r2SCAN+rVV10 predicts that wurtzite Al0.67Sc0.33N with Zn on 4.17% of the cation sites and O on 4.17% of the anion sites (stress-free, one quasi-random Al30Sc16Zn2N46O2 cell, lowest unconstrained path found for polarization reversal in 48 formula units) has an average volume per cation in the transition-state structure of 23.32 Å^3, an axial ratio c/a at the transition state of 1.516 and a calculated energy band gap (at the transition state) of 3.21 eV.
r2SCAN+rVV10 predicts that wurtzite GaN alloyed with Zn and Ge at 4.17% and 4.17% of the cation sites, respectively (stress-free, single Ga44Zn2Ge2N48 special quasirandom structure, lowest-barrier path found without constraints for polarization reversal in 48 formula units) has an average volume per cation in the transition-state structure of 23.18 Å^3, an axial ratio c/a at the transition state of 1.647 and a calculated energy band gap (at the transition state) of 2.02 eV.
r2SCAN+rVV10 predicts that ferroelectric Pca21-phase ZrO2 with uncompensated V_O (1.56% of O sites) ((001)-oriented film under -2% in-plane biaxial strain, Zr32O63 cell, homogeneous polarization reversal in which the polar layers become spacers and the spacers become polar) has an average volume per cation in the transition-state structure of 33.02 Å^3 and a calculated energy band gap (at the transition state) of 1.62 eV.
r2SCAN+rVV10 predicts that wurtzite Al0.67Sc0.33N with Y on 16.7% of the cation sites ((0001) film at +1% biaxial strain, one quasi-random Al24Sc16Y8N48 cell, uniform polarization reversal through the layered hexagonal structure) has an average volume per cation in the transition-state structure of 23.53 Å^3, an axial ratio c/a at the transition state of 1.337 and a calculated energy band gap (at the transition state) of 1.34 eV.
r2SCAN+rVV10 predicts that Al/Ta co-substituted Pca2₁ Hf0.5Zr0.5O2 (Al on 6.25% of cation sites, Ta on 6.25% of cation sites) ((001)-oriented film at -2% epitaxial strain, biaxial, one Hf14Zr14Al2Ta2O64 special quasirandom structure, uniform switching through the Pbcm phase, oxygen ions passing through the cation planes) has an average volume per cation in the transition-state structure of 31.85 Å^3 and a calculated energy band gap (at the transition state) of 3.97 eV.
r2SCAN+rVV10 predicts that Sr-doped polar orthorhombic Hf0.5Zr0.5O2 (Pca2₁) with Sr on 3.12% of cation sites and charge-compensating vacancies on 1.56% of O sites (coherent with the (001) plane of the polar phase at +1% biaxial strain, in its own most stable orientation, one SQS supercell (Zr16Hf15SrO63)) has a volume per cation site of 34.02 Å^3 and a mean of the two in-plane normal stresses (positive in tension) of 2.2 GPa.
r2SCAN+rVV10 predicts that Sr+Ti co-substituted AlN in the zinc blende structure (cation site fractions: Sr 4.17%, Ti 4.17%) (fully relaxed, single Al44Sr2Ti2N48 SQS) has a volume per cation site of 21.61 Å^3.
r2SCAN+rVV10 predicts that wurtzite AlN with In on 4.17% of the cation sites and Y on 4.17% of the cation sites (stress-free, one quasi-random Al44In2Y2N48 cell, uniform polarization reversal through the layered hexagonal structure) has an average volume per cation in the transition-state structure of 20.48 Å^3, an axial ratio c/a at the transition state of 1.285 and a calculated energy band gap (at the transition state) of 3.26 eV.
r2SCAN+rVV10 gives wurtzite ZnO alloyed with Li and Y at 4.17% and 4.17% of the cation sites, respectively (stress-free, single Zn44Li2Y2O48 special quasirandom structure, lowest-barrier path found without constraints for polarization reversal in 48 formula units) an average volume per cation in the transition-state structure of 24.05 Å^3, an axial ratio c/a at the transition state of 1.568 and a calculated energy band gap (at the transition state) of 1.37 eV.
r2SCAN+rVV10 gives tetragonal (P42/nmc) Hf0.5Zr0.5O2 with La on 12.5% of the cation sites and Mo on 6.25% of the cation sites (stress-free, one quasi-random Hf13Zr13La4Mo2O64 cell) (remark: the tetragonal cell is distorted, and is tetragonal only on average) a volume per cation site of 35.22 Å^3.
r2SCAN+rVV10 gives antipolar orthorhombic (Pbca) Hf0.25Zr0.75O2 doped with 6.25 cat.% Ca, charge-compensated by oxygen vacancies on 3.12% of the O sites (fully relaxed, single Zr23Hf7Ca2O62 SQS) a volume per cation site of 33.82 Å^3.
r2SCAN+rVV10 gives Hf0.5Zr0.5O2 in space group Pca2₁ (No. 29) ((011)-oriented film at +1% epitaxial strain, biaxial, one Hf16Zr16O64 special quasirandom structure, uniform switching through the Pbcm phase, oxygen ions passing through the cation planes) an average volume per cation in the transition-state structure of 32.96 Å^3 and a calculated energy band gap (at the transition state) of 4.66 eV.
r2SCAN+rVV10 gives wurtzite ZnO with Li on 25% of the cation sites and Al on 25% of the cation sites (stress-free, one quasi-random Zn24Li12Al12O48 cell, uniform polarization reversal through the layered hexagonal structure) an average volume per cation in the transition-state structure of 20.90 Å^3, an axial ratio c/a at the transition state of 1.319 and a calculated energy band gap (at the transition state) of 1.43 eV.
r2SCAN+rVV10 gives polar orthorhombic (Pca21) ZrO2 with Ca on 6.25% of the cation sites and Nb on 12.5% of the cation sites (stress-free, one quasi-random Zr26Nb4Ca2O64 cell, uniform polarization reversal with the polar and spacer layers swapping roles) an average volume per cation in the transition-state structure of 34.02 Å^3 and a calculated energy band gap (at the transition state) of 3.45 eV.
r2SCAN+rVV10 gives rock salt AlN with Ga on 16.7% of the cation sites and Lu on 16.7% of the cation sites (stress-free, one quasi-random Al32Ga8Lu8N48 cell) a volume per cation site of 18.72 Å^3.
r2SCAN+rVV10 gives In-doped polar orthorhombic ZrO2 (Pca2₁) with In on 6.25% of cation sites and charge-compensating vacancies on 1.56% of O sites ((001) film, +2% biaxial strain, Zr30In2O63 SQS cell, homogeneous polarization switching via the tetragonal phase) (remark: the tetragonal structure is no minimum here, so the path may pass by others) an average volume per cation in the transition-state structure of 35.05 Å^3 and a calculated energy band gap (at the transition state) of 3.95 eV.
r2SCAN+rVV10 predicts that Sc/W co-substituted Pca2₁ Hf0.5Zr0.5O2 (Sc on 6.25% of cation sites, W on 3.12% of cation sites) (stress-free, single Zr15Hf14Sc2WO64 special quasirandom structure, collective polarization reversal through the nonpolar tetragonal intermediate) has an average volume per cation in the transition-state structure of 33.52 Å^3 and a calculated energy band gap (at the transition state) of 3.06 eV.
r2SCAN+rVV10 gives polar orthorhombic (Pca21) Hf0.75Zr0.25O2 with Ca on 3.12% of the cation sites and compensating vacancies on 1.56% of the O sites (stress-free, one quasi-random Hf23Zr8CaO63 cell, lowest unconstrained path found for polarization reversal in 32 formula units) an average volume per cation in the transition-state structure of 33.43 Å^3 and a calculated energy band gap (at the transition state) of 4.40 eV.
r2SCAN+rVV10 predicts that Be+Ti co-substituted GaN in the zinc blende structure (cation site fractions: Be 4.17%, Ti 4.17%) (fully relaxed, single Ga44Be2Ti2N48 SQS) has a volume per cation site of 22.40 Å^3.
r2SCAN+rVV10 predicts that Ba-doped polar orthorhombic Hf0.5Zr0.5O2 (Pca2₁) with Ba on 6.25% of cation sites and charge-compensating vacancies on 3.12% of O sites ((001)-oriented film at 0% biaxial strain, single Hf15Zr15Ba2O62 special quasirandom structure) has a volume per cation site of 34.15 Å^3, a mean polar displacement of the anions from their fluorite sites of 0.295 Å and a mean of the two in-plane normal stresses (positive in tension) of 0.0 GPa.
r2SCAN+rVV10 gives Na-doped polar orthorhombic Hf0.5Zr0.5O2 (Pca2₁) with Na on 6.25% of cation sites and charge-compensating vacancies on 4.69% of O sites (fully relaxed, single Hf15Zr15Na2O61 SQS) a volume per cation site of 33.64 Å^3 and a mean polar displacement of the anions from their fluorite sites of 0.225 Å.
r2SCAN+rVV10 predicts that Er-doped polar orthorhombic HfO2 (Pca2₁) with Er on 6.25% of cation sites and charge-compensating vacancies on 1.56% of O sites (coherent with the (111) plane of the polar phase at -2% biaxial strain, in its own most stable orientation, one SQS supercell (Hf30Er2O63)) has a volume per cation site of 32.73 Å^3 and a mean of the two in-plane normal stresses (positive in tension) of -8.2 GPa.
r2SCAN+rVV10 gives In+Gd co-substituted AlN in the zinc blende structure (cation site fractions: In 16.7%, Gd 16.7%) (fully relaxed, single Al32In8Gd8N48 SQS) a volume per cation site of 24.61 Å^3.
r2SCAN+rVV10 predicts that polar orthorhombic (Pca21) ZrO2 with Y on 6.25% of the cation sites and Cl on 3.12% of the anion sites (stress-free, single Zr30Y2O62Cl2 special quasirandom structure, collective polarization reversal through the nonpolar tetragonal intermediate) has an average volume per cation in the transition-state structure of 34.93 Å^3 and a calculated energy band gap (at the transition state) of 4.11 eV.